Calculated properties

the aqueous [Ni(C4H4O4)(H2O)5] complex (octahedral, triplet, ligand bound by 1 carboxyl O; ligand, in any protonation state: succinate) was studied in ωB97M-V/SMD//B3LYP-D4 with no outer waters, where its Wiberg bond index between Ni and the carboxyl O of the ligand equals 0.19, its WBI_min(Ni–OH2) equals 0.15 and its maximum Ni–OH₂ Wiberg bond index equals 0.17.